Simulation summary

## hexagonal AgBaTa [P6₃/mmc, hexagonal]
r2SCAN results
magnetization M: 0.00 μB/atom

## monoclinic Fe₂S₃ (iron(III) sulfide) [Cc, monoclinic]
r2SCAN results
magnetization M: 0.00 μB/atom

## rhombohedral NbO₅Y₂ [R3̄m, rhombohedral]
r2SCAN results
remark: the magnetic order is undecided
magnetization M: 0.12 μB/atom

## rhombohedral Nb₃P₄ [R3̄m, rhombohedral]
r²SCAN+rVV10 results
magnetization M: 0.00 μB/atom

## tetragonal AgAl₂SbSe₂ [I4̄m2, tetragonal]
r²SCAN+rVV10 results
magnetization M: 0.00 μB/atom

## orthorhombic FFrMoO₃ [Cmm2, orthorhombic]
r²SCAN+rVV10 results
magnetization M: 0.00 μB/atom

## monoclinic IrSi₄Zr₄ [C2/m, monoclinic]
r2SCAN results
magnetization M: 0.00 μB/atom

## monoclinic AlAuO₆W [P2₁/c, monoclinic]
r2SCAN results
magnetization M: 0.00 μB/atom

## orthorhombic MgAl₂S₄ (magnesium thioaluminate) [Pna2₁, orthorhombic]
r²SCANh results
magnetization M: 0.00 μB/atom

## monoclinic Mo₂O₇Si [P2, monoclinic]
r²SCAN+rVV10 results
remark: the magnetic order is undecided
magnetization M: 0.04 μB/atom

## monoclinic B₃Y₄ [C2/m, monoclinic]
r2SCAN results
magnetization M: 0.00 μB/atom

## monoclinic Ag₅Ge₂In₂NaO₁₀ [C2/m, monoclinic]
r2SCAN results
magnetization M: 0.00 μB/atom

## orthorhombic BeGa₂N₄Si [Pna2₁, orthorhombic]
r2SCAN results
magnetization M: 0.00 μB/atom

## triclinic Al₁₁FeMn₃ [P1, triclinic]
r2SCAN results
magnetization M: 0.22 μB/atom

## monoclinic NTa₂Zn₄ [P2/m, monoclinic]
r2SCAN results
magnetization M: 0.00 μB/atom

## triclinic Ga₃LaO₃ [P1̄, triclinic]
r2SCAN results
magnetization M: 0.00 μB/atom

## orthorhombic FLaSe₂ [Imma, orthorhombic]
r²SCAN+rVV10 results
magnetization M: 0.00 μB/atom

## orthorhombic C₃CrO₆ [Pnnn, orthorhombic]
r²SCAN+U+rVV10 results
magnetization M: 0.00 μB/atom

## Cr8IrC7 [P-6m2]
PBEsol results
magnetization M: 0.00 μB/atom

## cubic TcN (technetium mononitride) [Pm3̄m, cubic]
r2SCAN results
magnetization M: 0.00 μB/atom

## trigonal Ga₂O₃Sn₂ [P3̄, trigonal]
r²SCAN+rVV10 results
remark: the magnetic order is undecided
magnetization M: 0.02 μB/atom

## tetragonal F₄FeLi₂ [P4/mmm, tetragonal]
r²SCANh results
magnetization M: 0.00 μB/atom

## monoclinic CuO₇TaW [P2₁, monoclinic]
r²SCAN+rVV10 results
magnetization M: 0.00 μB/atom

## orthorhombic Fe₅GeZr [Pnma, orthorhombic]
r2SCAN results
magnetization M: 1.62 μB/atom

## trigonal As₂In₄Se₃ [P3m1, trigonal]
r²SCAN+rVV10 results
magnetization M: 0.00 μB/atom

## monoclinic BBe₂HO₄ [C2, monoclinic]
r²SCAN+rVV10 results
magnetization M: 0.00 μB/atom

## monoclinic O₅RuV₂ [P2/c, monoclinic]
HSE06 results
remark: the magnetic order is undecided
magnetization M: 0.38 μB/atom

## orthorhombic IrPtSbSiSn [Cmc2₁, orthorhombic]
r²SCAN+rVV10 results
magnetization M: 0.00 μB/atom

## orthorhombic Cu₂O₅V [Pnma, orthorhombic]
r2SCAN results
magnetization M: 0.12 μB/atom

## SrTiInSi2 [P-1]
r2SCAN results
magnetization M: 0.00 μB/atom

## orthorhombic CoHfO₆Sn [P2₁2₁2₁, orthorhombic]
r²SCAN+U+rVV10 results
magnetization M: 0.00 μB/atom

## monoclinic Li₂MgO₆Tc₂ [P2₁, monoclinic]
r2SCAN results
magnetization M: 0.00 μB/atom